[DFT-r2SCAN] amorphous oxide of In and Ga in the atomic ratio 2:1, 24 Ga atoms, defect-free quenched configuration #4 (remark: not checked against measurements; a learned potential made the glass): std dev of initial-state ΔBE(Ga 1s) over atomic sites = 0.21 eV, minimum initial-state ΔBE(Ga 1s) referenced to the average BE = -0.42 eV, initial-state EB,max − ⟨EB⟩ for the Ga 1s level of these atoms = 0.48 eV